Ga8CuAg15B8O32 in I-4 by r²SCANh => magnetic moment per atom 0.00 μB per atom
Ga2ZnSiAs4 in I-42m by HSE06 => magnetic moment per atom 0.00 μB per atom
NbCr2FeMgLiO8 in C2/m by r2SCAN (remark: the magnetic order is undecided) => magnetic moment per atom 0.00 μB per atom
Al2Cd2Hf8N5 in P-3m1 by r2SCAN => magnetic moment per atom 0.00 μB per atom
Al7Li2O2N6F in I-4m2 by r2SCAN => magnetic moment per atom 0.00 μB per atom
Au13AgCu8Pd2 in Cmm2 by r2SCAN => magnetic moment per atom 0.00 μB per atom
SnGa14MnAs16 in I-42m by r2SCAN => magnetic moment per atom 0.00 μB per atom
Ca2PI in R-3m by r2SCAN => magnetic moment per atom 0.00 μB per atom
Sr2Hf3N5 in R-3m by r2SCAN => magnetic moment per atom 0.00 μB per atom
Li3B13N14 in Pm by r²SCAN+rVV10 => magnetic moment per atom 0.00 μB per atom
AlSc4Y7N12 in P3m1 by r²SCANh => magnetic moment per atom 0.00 μB per atom
Ba3NTe in Cmcm by r2SCAN (remark: the magnetic order is undecided) => magnetic moment per atom 0.18 μB per atom